Nb₄KO₄F₂ (P4/mmm) by r²SCAN -> D_calc 5.74 g/cm3, energy relative to competing phases 189 meV atom⁻¹, cohesion energy 5.97 eV/atom, DOS(EF) 0.16 per eV per atom
GaLa₂N₃ (C2/c) by r²SCAN -> D_calc 6.92 g/cm3, energy relative to competing phases -26 meV atom⁻¹, cohesion energy 5.43 eV/atom [observed: GaLa2N3 (phase not stated): density 6.97 g/cm³ (167 K, calculated from X-ray cell)]
LaTa2O6 (C2/m) by r²SCAN -> D_calc 7.74 g/cm3, energy relative to competing phases 87 meV atom⁻¹, cohesion energy 7.34 eV/atom, DOS(EF) 0.06 per eV per atom
Ca₃Si₉B₃₆C (R3m) by r²SCAN -> D_calc 2.61 g/cm3, energy relative to competing phases -30 meV atom⁻¹, cohesion energy 5.96 eV/atom